Calculated properties

compound  space group  method  result
orthorhombic VRuP2  Pmc2_1  r2SCAN meta-GGA  magnetic moment 0.00 μB per atom
tetragonal Co2CrGa  P4/mmm  r2SCAN meta-GGA  electronic DOS at the Fermi energy 0.65 per eV per atom
La3Zn2Ga  Cmmm  r2SCAN meta-GGA  lightness (L*) 83; a* value -3; colour coordinate b* 1; chroma (C*ab) 3
Tl2Cu2TiS4  P42/mcm  r2SCAN meta-GGA  E_hull 0.0 meV/atom; cohesive energy Ec 4.00 eV per atom; density 5.92 g/cm^3; E_form (SOC) -0.799 eV per atom
orthorhombic Eu(SeO3)Cl  Pnma  r2SCAN meta-GGA  electron occupation of the 5d subshell per europium atom 1.2; Eu 5d-band center vs. VBM (occupied states) -2.63 eV; electron occupation of the 4f subshell per europium atom 6.2; Eu 4f-band center vs. VBM (occupied states) -0.96 eV; electron occupation of the 4p subshell per selenium atom 2.1; Se 4p-band center vs. VBM (occupied states) -4.58 eV
orthorhombic ScPd3Cu2  Cmmm  r2SCAN meta-GGA  mean Sc Bader volume 9.7 Å3; mean Pd Bader volume 17.8 Å3; mean Cu Bader volume 12.0 Å3
orthorhombic LiRaP  Pnma  r2SCAN+rVV10  E_hull 0.0 meV/atom; cohesive energy Ec 3.28 eV per atom; density 5.33 g/cm^3; E_form (SOC) -0.998 eV per atom
orthorhombic Rb2PdI2Br2  Pmm2  r2SCAN+rVV10 shifted to the HSE06 gap  calculated absorption onset relative to the band gap 0.90 eV; direct optical absorption onset E_onset at 10 μm⁻¹ 3.05 eV; 589 nm absorption coefficient due to k-conserving transitions 0.00 per μm; photovoltaic efficiency limit of a 0.5 μm film from direct optical transitions 5.2 %
NaVBr4  P-1  r2SCAN+U+rVV10  magnetic moment 0.33 μB per atom
monoclinic AgAlSeS  Cc  r2SCAN meta-GGA  ratio of bulk modulus to shear modulus 3.30; vl 4.45 km s⁻¹; shear wave velocity 2.07 km s⁻¹; Debye velocity 2.33 km s⁻¹; Debye temp. 244 K; amorphous limit of the lattice thermal conductivity 0.59 W/(m K)
NaOs2Br8  P-1  r2SCAN+rVV10  electron density-of-states effective mass 9.2 m_e; NC (300 K) 7e+20 cm⁻³; energy separation to the next conduction band of the same spin 0.75 eV; valence-band hole effective mass 2.6 m_e; m*_DOS,h 2.3 m_e; effective valence band density of states (300 K) 8.7e+19 cm⁻³
AcCdSi  Imma  r2SCAN meta-GGA  electron occupation of the 3p subshell per silicon atom 3.0; centroid of the occupied Si 3p PDOS (EF = 0) -3.38 eV
tetragonal Ca2Ir4GaP3  P-4m2  r2SCAN meta-GGA  Fermi-level density of states g(EF) in the presence of SOC 0.28 per eV per atom
triclinic SrEuAmNbO6  P-1  r2SCAN meta-GGA  mean atomic volume 14.5 Å³/atom
Sr8In3  P-1  r2SCAN meta-GGA  formation enthalpy -0.37 eV per atom
rhombohedral Ba2InMoO6  R-3m  r2SCAN+U  nearest-neighbour bond length d(Mo–O) 1.96 Å; nearest-neighbour bond length d(In–O) 2.07 Å; nearest-neighbour bond length d(Ba–O) 2.85 Å